First-principles data

B2GP-PLYP-D3(BJ)//ωB97X-D3(BJ) run on the gas-phase dissociative ionization e⁻ + C2F6 → C2F5⁺ + F + 2 e⁻, parent molecule: hexafluoroethane (remark: this method's mean absolute error is over its lab check's limit) finished: thermochemical threshold at 0 K = 14.52 eV
HSE06+rVV10 on r2SCAN+rVV10 geometries run on one Ag atom on free-standing single-layer 1H-MoS2 with 2 S vacancies at nearest separation across the two faces, at +4% (tensile) biaxial strain (remark: not checked against measurements; assumes that the spin changes freely) finished: barrier to cross the sheet from its landing position = 1.39 eV
RPBE//r2SCAN+rVV10 run on clean (010)-oriented β-Ga2O3 slab, reaction Ga(acnac)2* + Hacnac(g) → Ga(acnac)3* + H* (on O) (acnac = 4-iminopent-2-en-2-olate) at a top Ga atom (originally bonded to 3 O), 1.37 nm² cell (remark: not checked against measurements; a state may be metastable; crowded by its periodic images; the surface is metastable, as it has a lower form) finished: reaction energy of ligand uptake = 0.88 eV
r2SCAN+rVV10 run on SiOCH model surface of methylated a-SiO2 (2.8 Si-CH3/nm², 1.4 OH/nm²), H2 adsorbed on a full inhibitor layer of hexafluoroacetylacetone (enol) (bound by Hhfac + OH* → C5HO2F6* + H2O; 0.7 per nm²), 1.45 nm² cell (remark: this method missed its lab check on layers' densities and losses; one patch of a glass that a learned potential made; the slab may have a lower form) finished: non-dissociative adsorption energy (negative if bound) = -0.04 eV
ωB97M-V without VV10//ωB97X-D3(BJ) run on gaseous CHCl, name: chloromethylene (remark: a ground state's spin is unsure) finished: molecular dipole moment = 1.58 D, mean static electronic polarisability = 4.34 Å3
r2SCAN+rVV10 run on amorphous Si3N4, surface groups: 4.3 NH2/nm² + 4.3 NH/nm², reaction N-H* + Hf(MeCp)2Me(OMe) → N-Hf(MeCp)2(OMe)* + CH4 (Hf(MeCp)2Me(OMe) = methoxo(methyl)bis(methylcyclopentadienyl)hafnium) at a full inhibitor layer of butanal (bound by butanal → C4H8O*; 0.9 per nm²), 1.16 nm² cell (remark: not checked against measurements; its edge-sharing tetrahedra may be unusually reactive; one patch of a glass that a learned potential made; the slab has a lower form) finished: energy of the transition state with respect to the separated reactants = -0.03 eV, ΔE‡ (from the adsorbed state) = 1.04 eV, ΔE_TS, inhibited minus uninhibited surface, each at its best site = -0.05 eV, reaction energy to the adsorbed products, relative to the separated reactants = -1.86 eV, reaction energy including product desorption, relative to the separated reactants = -1.76 eV
r2SCAN on HSE06 geometries run on 4H-silicon carbide, Mg_Si defect, 4H polytype, charge +1, spin 3/2, on the quasi-cubic site of Si, about C3v symmetry, nucleus: Si with 4 C at 1.88 to 1.89 Å, 2.93 Å from the atom with the most spin (remark: the isotropic part lacks core polarization) finished: ²⁹Si isotropic hyperfine coupling constant = -1.74 MHz, anisotropic part b of the silicon-29 hyperfine interaction (where A∥ = a + 2b) = -0.18 MHz
DFT (r2SCAN) run on amorphous In-Ga-Zn oxide (In:Ga:Zn = 3:1:2), O atom (bonded to 2 In and 1 Ga at 1.87 to 2.23 Å), defect-free, quenched sample 3 (remark: such values missed their lab check; a learned potential made the glass) finished: ¹⁷O quadrupole coupling C_Q (eQV_zz/h) = 5.13 MHz, electric field gradient asymmetry parameter = 0.23
r2SCAN+rVV10 run on clean Si(100)-p(2×2) surface with asymmetric dimers, O atom (bonded to H and C) of intact adsorbed EtCOOH, coverage 0.85 per nm² finished: O–H bond length = 0.97 Å, O–C bond length = 1.39 Å, vertical distance above the highest heavy atom of the adsorbate-free surface = 2.1 Å
PBE0-D3(BJ)//ωB97X-D3(BJ) run on gaseous SiHBr, name: bromosilylene finished: vertical ionisation energy (VIE) = 9.18 eV, adiabatic ionisation energy = 8.86 eV
HSE06 ΔSCF on r2SCAN+rVV10 geometries run on clean AlN(10-10) surface, Si atom (in C4H13N2Si; bonded to H and 2 N, and to N of the surface) of reacted SiH(NMe2)3 (split into C4H13N2Si (on Al and N) and C2H6N (on Al)), coverage 1.08 per nm² (remark: its lab check passed, but had no case like this; other products may be lower) finished: binding energy E_b of the silicon 2p3/2 level with respect to the vacuum level of the surface without adsorbates (calibrated to one measured line) = 106.43 eV
rev-vdW-DF2 run on the reaction CNC(CH3)NC* → CNC(CH2)NC* + H* on Rh(111) precovered with 9.9 O per nm², 1.01 nm² cell (remark: the layer rearranges into a higher form than its reference, and a lower one may exist; the search may have missed a lower arrangement of the layer) finished: C–H distance in the transition state, breaking bond = 1.86 Å, magnitude of the TS imaginary frequency with the slab atoms held fixed = 262 cm^-1, net adsorbate charge at the transition state from Bader analysis = -0.32 e, ZPE correction to the forward barrier = -0.17 eV